{"compound": "black dioptase (CuSiO3)", "method": "PBEsol+U", "ε_inf": 2.88, "ionic dielectric constant": 1.56, "n": 1.70, "birefringence Δn": 0.082, "reflectivity below the band gap": 0.067, "electronic polarisability [Å³ per formula unit]": 7.21}
{"compound": "CaNi4O8", "space_group": "R-3m", "method": "r2SCAN+U and HSE06", "ε_inf": 6.06, "ionic dielectric constant": 3.94, "n": 2.46, "birefringence Δn": 1.074, "reflectivity below the band gap": 0.178, "electronic polarisability [Å³ per formula unit]": 23.2}
{"compound": "Li3B7O12", "space_group": "P-1", "method": "HSE06", "ε_inf": 2.40, "n": 1.55, "birefringence Δn": 0.051, "reflectivity below the band gap": 0.047, "electronic polarisability [Å³ per formula unit]": 15.7}
{"compound": "huntite-type GdFe3(BO3)4", "method": "r2SCAN+U and HSE06", "ε_inf": 3.87, "ionic dielectric constant": 12.1, "n": 1.97, "birefringence Δn": 0.081, "reflectivity below the band gap": 0.106, "electronic polarisability [Å³ per formula unit]": 23.5}
{"compound": "La2CoGeO6", "space_group": "P21/c", "method": "r2SCAN+U and HSE06", "ε_inf": 4.43, "ionic dielectric constant": 18.4, "n": 2.10, "birefringence Δn": 0.027, "reflectivity below the band gap": 0.127, "electronic polarisability [Å³ per formula unit]": 15.3}
{"compound": "CaYBiSe4", "space_group": "P2/m", "method": "r2SCAN and r2SCAN+rVV10", "ε_inf": 7.33, "ionic dielectric constant": 12.7, "n": 2.71, "birefringence Δn": 0.470, "reflectivity below the band gap": 0.212, "electronic polarisability [Å³ per formula unit]": 32.1}
{"compound": "MgZnS2", "space_group": "Cm", "method": "r2SCAN", "ε_inf": 4.52, "ionic dielectric constant": 2.86, "n": 2.13, "birefringence Δn": 0.027, "reflectivity below the band gap": 0.130, "electronic polarisability [Å³ per formula unit]": 10.9}
{"compound": "BiVO(PO4)", "space_group": "P-1", "method": "HSE06", "ε_inf": 3.98, "n": 2.00, "birefringence Δn": 0.088, "reflectivity below the band gap": 0.111, "electronic polarisability [Å³ per formula unit]": 12.3}
{"compound": "RbLiMoO4", "space_group": "Cc", "method": "r2SCAN", "ε_inf": 2.53, "ionic dielectric constant": 2.80, "n": 1.59, "birefringence Δn": 0.006, "reflectivity below the band gap": 0.052, "electronic polarisability [Å³ per formula unit]": 10.4}
{"compound": "Na2ZnB6O11", "space_group": "C2/c", "method": "HSE06", "ε_inf": 2.43, "n": 1.56, "birefringence Δn": 0.085, "reflectivity below the band gap": 0.048, "electronic polarisability [Å³ per formula unit]": 16.2}
{"compound": "YNbN2", "space_group": "P63/mmc", "method": "HSE06", "ε_inf": 17.3, "n": 4.16, "birefringence Δn": 0.717, "reflectivity below the band gap": 0.375, "electronic polarisability [Å³ per formula unit]": 9.82}
{"compound": "Ba3SnO5", "space_group": "I4/mcm", "method": "HSE06", "ε_inf": 3.66, "n": 1.91, "birefringence Δn": 0.013, "reflectivity below the band gap": 0.098, "electronic polarisability [Å³ per formula unit]": 18.6}
{"compound": "La2SiO5", "space_group": "C2/c", "method": "r2SCAN", "ε_inf": 3.36, "ionic dielectric constant": 9.93, "n": 1.83, "birefringence Δn": 0.049, "reflectivity below the band gap": 0.086, "electronic polarisability [Å³ per formula unit]": 13.7, "lab value": "La2SiO5 (P21/c): refractive index = 1.855 (at 589 nm, middle principal value)"}
{"compound": "ZnCoFe4O8", "space_group": "F-43m", "method": "r2SCAN+U and HSE06", "ε_inf": 4.90, "ionic dielectric constant": 10.4, "n": 2.21, "birefringence Δn": 0.000, "reflectivity below the band gap": 0.143, "electronic polarisability [Å³ per formula unit]": 20.4}
{"compound": "SnI2", "space_group": "C2/m", "method": "r2SCAN and r2SCAN+rVV10", "ε_inf": 7.42, "n": 2.72, "birefringence Δn": 0.286, "reflectivity below the band gap": 0.214, "electronic polarisability [Å³ per formula unit]": 18.7, "ω_LO,max [cm⁻¹]": 142}
{"compound": "InAlP2S8", "space_group": "P222", "method": "HSE06", "ε_inf": 3.76, "n": 1.94, "birefringence Δn": 0.122, "reflectivity below the band gap": 0.102, "electronic polarisability [Å³ per formula unit]": 37.1}
{"compound": "Ag3PdF6", "space_group": "P21/c", "method": "HSE06", "ε_inf": 3.73, "n": 1.93, "birefringence Δn": 0.100, "reflectivity below the band gap": 0.101, "electronic polarisability [Å³ per formula unit]": 16.4}
{"compound": "ZnTeF6", "space_group": "R-3", "method": "r2SCAN", "ε_inf": 2.76, "ionic dielectric constant": 9.26, "n": 1.66, "birefringence Δn": 0.022, "reflectivity below the band gap": 0.062, "electronic polarisability [Å³ per formula unit]": 10.1}
{"compound": "BaSr4Ti5O15", "space_group": "P4/mmm", "method": "r2SCAN", "remark": "has imaginary modes", "ε_inf": 5.72, "n": 2.39, "birefringence Δn": 0.001, "reflectivity below the band gap": 0.168, "electronic polarisability [Å³ per formula unit]": 44.1, "ω_LO,max [cm⁻¹]": 779}
{"compound": "Ba4Ag4Si2Te9", "space_group": "Pbam", "method": "r2SCAN and r2SCAN+rVV10", "ε_inf": 8.92, "ionic dielectric constant": 5.70, "n": 2.99, "birefringence Δn": 0.153, "reflectivity below the band gap": 0.248, "electronic polarisability [Å³ per formula unit]": 104}
{"compound": "YFeW2O8", "space_group": "P-1", "method": "HSE06", "ε_inf": 4.94, "n": 2.22, "birefringence Δn": 0.205, "reflectivity below the band gap": 0.144, "electronic polarisability [Å³ per formula unit]": 19.5}
{"compound": "6H-perovskite Ba4Sb2O9", "space_group": "P63/mmc", "method": "r2SCAN", "remark": "has imaginary modes", "ε_inf": 3.52, "n": 1.88, "birefringence Δn": 0.022, "reflectivity below the band gap": 0.093, "electronic polarisability [Å³ per formula unit]": 28.8, "ω_LO,max [cm⁻¹]": 751}
{"compound": "BaSr2CrO5", "space_group": "I4/mcm", "method": "r2SCAN+U and HSE06", "ε_inf": 3.76, "ionic dielectric constant": 18.0, "n": 1.94, "birefringence Δn": 0.081, "reflectivity below the band gap": 0.102, "electronic polarisability [Å³ per formula unit]": 15.9}
{"compound": "ZrGe2O6", "space_group": "C2/c", "method": "r2SCAN", "ε_inf": 3.25, "ionic dielectric constant": 5.27, "n": 1.80, "birefringence Δn": 0.063, "reflectivity below the band gap": 0.082, "electronic polarisability [Å³ per formula unit]": 13.1}